Within HSE06+D3(BJ), NiTe (R3m) is found to have a calculated band gap of 0.00 eV.

The point defect Zn_{Ag} in AgIBr2 (C2/m) (1 in every 8 substituted) was studied in MACE-MPA-0+D3(BJ) (machine-learned potential), where its substitution energy equals -0.88 eV.

The neutral point defect N_{i} in Hf6O (P-31m) (28-atom supercell, Hf-rich conditions) was studied in r²SCAN+D3(BJ)-ATM, where its defect formation energy equals -4.02 eV.

Within optB88-vdW, the neutral point defect Va_{S} (site 1 of 2) in Y6BiAs2S3 (P-1) (36-atom simulation cell, with respect to the elemental phases) (remark: doubtful: it includes the strain energy of another functional's geometry) is found to have a defect formation energy of 4.85 eV.

The point defect Zn_{Mn} in LaYMn4Si4 (P4/mmm) (1 in every 12 substituted) was studied in HSE06, where its substitution energy equals 0.22 eV.

Within r²SCAN+SOC, the (110) Heusler Rh2CuSn surface (8.7 Å thick layer) is found to have a density of states within about 0.2 eV of the Fermi level of 0.685 states/eV per atom.

The (11-20) surface of Hf2CN4 (P-3m1) (8.8 Å film) was studied in HSE06, where its mean distance to the nearest neighbour equals 1.698 Å, its distance between the film's outermost nuclei equals 7.741 Å and its shortest distance between two atoms equals 1.222 Å.

Within r2SCAN, Cu substituting for Cr in NbCrN (P4/nmm) (1 in 8) is found to have a lattice constant a of 3.010 Å, a lattice constant c of 7.380 Å, a mean distance from the doped site to its nearest neighbour of 2.222 Å and a change in volume per atom of 0.402 %.

TaNi4P2 (P42/mnm) was studied in r2SCAN, where its density of states within about 0.4 eV of the Fermi level equals 0.615 states/eV per atom.

the (110) RuZn4 surface (I4/m) (8.8 Å thick layer) was studied in PBEsol, where its density of states within about 0.2 eV of the Fermi level equals 0.411 states/eV per atom.

Within HSE06, La4SOSe4 (Amm2) is found to have an onset of strong absorption (10 per μm) of 2.926 eV, a reflectance at 589 nm of 25.14 %, a refractive index at 589 nm of 3.011, an extinction coefficient at 589 nm of 0.009, a refractive index at 193 nm of 2.348 and an extinction coefficient at 193 nm of 2.074.

Within r²SCAN-L, the neutral point defect Y_{Al} (8-fold site) in Y5PdAl4 (P4/mmm) (40 atoms per supercell) is found to have a density of states within about 0.4 eV of the Fermi level of 0.640 states/eV per atom.

Within MACE-MPA-0 (machine-learned potential), CoIrPd6Zn8 (I4/mmm) (remark: doubtful: it relaxed to a cell whose proportions differ from the given one's by over 8%) is found to have an energy of formation of -0.44 eV/atom.

Within PBEsol, Ni2AlSi2Ge (P2_1) is found to have a density of states within about 0.4 eV of the Fermi level of 0.222 states/eV per atom and an energy of mixing from Ni2AlGe3 and Ni2AlSi3 in the C2221 structure of 4.926 meV/atom.

Within r2SCAN, Ti4Sb4TeSe3 (C2) is found to have a density of states within about 0.4 eV of the Fermi level of 0.282 states/eV per atom and an energy of mixing from TiSbTe and TiSbSe in the Immm structure of 12.35 meV/atom.

Within PBEsol, the (100) surface of SnAs (I4mm) (5.9 Å film) is found to have a work function of 4.69 eV.

The point defect Cd_{Ag} in Mg4Pt2Ag (R-3m) (1 in every 4 substituted) was studied in HSE06 (remark: doubtful: it includes the strain energy of another functional's geometry), where its substitution energy equals 0.05 eV.

the (001) ordered Ba0.75Sr0.25 surface (Cmcm) (13.7 Å thick layer) was studied in r2SCAN, where its work function equals 2.43 eV.

the (001) Ca3Pt4Ga2 surface (C2/m) (16.9 Å thick layer) was studied in vdW-DF-cx (remark: doubtful), where its density of states within about 0.2 eV of the Fermi level equals 0.425 states/eV per atom.

Within LDA, the (110) NbRhAl2 surface (P4/mmm) (4.1 Å thick layer) (remark: doubtful) is found to have a work function of 4.51 eV.

Within GW (G0W0@PBEsol), SnPtS3Se (C2/m) is found to have a calculated widest gap near the Fermi level of 1.374 eV and a calculated gap between filled and empty levels of 1.374 eV.

Within r2SCAN, the (001) surface of AgNO3 (P21212) (20.4 Å film) is found to have a surface energy of 0.29 J/m2.

Within optB88-vdW, the (001) TiPd2 surface (I4/mmm) (4.3 Å thick layer) is found to have a work function of 4.84 eV.

Within HSE03, the (10-10) surface of SrNiCu2Ga4 (R-3m) (5.9 Å film) is found to have a density of states within about 0.2 eV of the Fermi level of 0.328 states/eV per atom.